First-principles data

formula & space group & system & theory & remark & substitution energy [eV] \\
\hline
Co2Al5 & P63/mmc, no. 194 & Pb(Al) (next to 6 Al and 6 Co), on 1 of 20 sublattice sites & PBEsol & - & 3.30 \\
Pt2ZnGa2 & P-3m1, no. 164 & Cu(Zn), on 1 of 6 sublattice sites & HSE06 & - & 0.76 \\
Al2C & P63/mmc, no. 194 & Pb(Al), on 1 of 36 sublattice sites & rVV10 & doubtful: it includes the strain energy of another functional's geometry & 3.18 \\
MgInSiN3 & Cc, no. 9 & Al(Si), on 1 of 8 sublattice sites & BLYP+D3 & doubtful: it includes the strain energy of another functional's geometry & 1.24 \\